one Bi atom on a free-standing GaS monolayer missing one S atom from its upper face
functional: rev-vdW-DF2 on r2SCAN+rVV10 geometries
remark: the same calculation in r2SCAN+rVV10 missed its lab check; may not be converged
binding energy (at its deepest site, against the free atom, positive if bound): 2.44 eV
energy relative to the free atom (at the transition state for passing through): 1.19 eV
energy relative to an adatom on the pristine sheet (at its deepest site): -2.20 eV
energy relative to an adatom on the pristine sheet (at the transition state for passing through): 1.43 eV

Si2N2O in Cmc21, Si-site Cr, minimum-energy configuration at every charge state
functional: r2SCAN
remark: not checked against measurements
relaxation volume (charge -1, Fermi level at the valence band top): 11.2 Å³
relaxation volume (charge -1, Fermi level at the conduction band bottom): 0.6 Å³

amorphous In-Ga oxide (In:Ga = 1:1), Ga atom (bonded to 4 O; to 5 O without the defect; 2.25 Å from the defect) at an O vacancy (charge 0; the missing O was bonded to 2 In and 1 Ga; nearest metals In at 1.6 Å, In at 1.8 Å, Ga at 2.2 Å, Ga at 3.6 Å and Ga at 3.7 Å)
functional: HSE06 on r2SCAN geometries
remark: such values missed their lab check; a learned potential made the glass
quadrupole coupling C_Q of ⁷¹Ga: -16.8 MHz

2H-WSe2 in P63/mmc, interstitial N
functional: r2SCAN+rVV10 with HSE06 band edges
remark: a lower state may be missing; such peaks were too low in GaN
emission peak if radiative (electron capture at charge 0): 0.74 eV

L12 Ag3In
functional: r2SCAN + SOC
remark: not checked against measurements
Fermi surface area summed over both spins: 33.3 Å⁻²
mean Fermi velocity: 13.7 ×10⁵ m/s
density of states at the Fermi level: 0.290 states/(eV atom)

reaction NH3* + F* → NH2* + HF* on Ni-terminated δ-Ni2Si(100) (axes b < a < c)
functional: harmonic transition-state theory on optB88-vdW//rev-vdW-DF2
remark: the same calculation in rev-vdW-DF2 missed its lab check on barriers
log10 of the forward rate constant in s⁻¹ (200 °C, per site at unit coverages): 0.6
log10 of the forward rate constant in s⁻¹ (300 °C, per site at unit coverages): 2.7
log10 of the forward rate constant in s⁻¹ (400 °C, per site at unit coverages): 4.2
log10 of the backward rate constant in s⁻¹ (300 °C, per site at unit coverages): 11.6

amorphous SiO2 with 4.1 Si-CH3 per nm², etch step (*O)2Si(CH3)2 + HF(g) + NH3(g) → (*O)2SiF(CH3) + CH4(g) + NH3(g) (HF replacing CH3, with NH3 as the proton's relay), at the Si that starts bonded to O at 1.64, O at 1.65, C at 1.84 and C at 1.85 Å, whose 1.84 Å bond breaks, 1.45 nm² cell
functional: HSE06-D3(BJ)//r2SCAN+rVV10
remark: not checked against measurements; a better way to the gas may need less; may include the release of crowding strain; one patch of a glass that a learned potential made; one site of one small amorphous model
desorption energy of both gaseous products: 0.42 eV

aqueous cleavage of the Ga-N bond of [Ga(OH)3-NH2]⁻ (a cluster model of GaN in an alkali) by F⁻, 1 M etchant, 3 more waters treated explicitly, bond from the metal to the incoming group forms first
functional: ωB97M-V/C-PCM//B3LYP-D4
remark: this method missed its lab check; continuum solvation is poor at so high a charge; the metal has fewer neighbors than in many solids, so may react far more easily than its film; the metal may hold too few waters; ωB97M-V's barriers on metals are below measured ones
Gibbs energy barrier at 25 °C (largest rise from the reactants or any minimum reached first): 50.1 kJ/mol
log10 of the Eyring rate per bond in s⁻¹ (25 °C, 1 mol/L of etchant): 4.0